Calculated properties

With r2SCAN, we obtain for rhombohedral In$_2$N$_7$Sc$_4$Y (R3m, rhombohedral) (remark: without LO-TO splitting) a highest-frequency Γ mode without LO–TO splitting of 638 cm^-1.

Calculations on orthorhombic GeSi$_2$Ta$_2$V (Cmmm, orthorhombic) with PBEsol yield an average volume per atom of 14.9 Å³ per atom.

Calculations on LaAgTe2 (P-421m) (on the lattice of TbAgTe2) with HSE06 yield a calculated VBM–CBM gap of 1.39 eV.

Calculations on MgCd3O4 (Pmmm) with PBEsol yield an average volume per atom of 12.3 Å³ per atom.

Calculations on tetragonal InNiPd (P4/nmm, tetragonal) (in the PdNiGe lattice) with r2SCAN (remark: without LO-TO splitting) yield a highest-frequency Γ mode without LO–TO splitting of 297 cm^-1.

With LDA, we obtain for tetragonal CaPt$_2$Y (P4/mmm, tetragonal) (uniaxial strain ε = +0.75% along [001]) (remark: doubtful) an average electron speed at the Fermi level of 7.203 10⁵ m/s.

With HSE06, we obtain for orthorhombic PdPtRhZr (Pmmm, orthorhombic) a formation enthalpy of -1.04 eV per atom.

With PBEsol+DMFT, we obtain for tetragonal Al$_3$Fe$_2$Ru (P4/mmm, tetragonal) a largest persistent d-electron local moment in the paramagnet of 0.690 Bohr magnetons, a maximum equal-time d-shell moment of 1.778 Bohr magnetons and a quasiparticle mass enhancement factor m*/m$_b$ of 1.759.

With PBEsol, we obtain for trigonal As$_2$Ca$_2$Sr (P-3m1, trigonal) an average volume per atom of 29.7 Å³ per atom.

With PBEsol, we obtain for hexagonal Al$_3$RhSc$_3$Sn$_2$ (P-62m, hexagonal) an average volume per atom of 19.1 Å³ per atom.

Calculations on monoclinic BiLa$_6$PSe$_4$ (C2/m, monoclinic) with HSE06 yield an average volume per atom of 29.4 Å³ per atom.

Calculations on Sc2GaAlN4 (P4/mmm) (-2.4% biaxial strain in the (001) plane) with HSE06 yield a calculated smallest direct gap of 1.837 eV, an E$_{strain}$ of 17.71 meV per atom and a half-trace of the in-plane stress tensor (compression negative) of -12.41 GPa.